RPBE on r²SCAN geometries gives Al on W's site at the top of the slip by 1/2[1-11] on (110) in W in Im-3m (remark: not checked against measurements) a segregation energy at the site closest to the fault plane (negative = bound) of -0.500 eV.
HSE06 on r²SCAN geometries gives the Na interstitial at the (10-10) IDB* inversion domain boundary in aluminum nitride AlN in P63mc (q = +1) (remark: not checked against measurements) a segregation energy at the lowest-energy site in the fault (negative = bound) of -1.245 eV.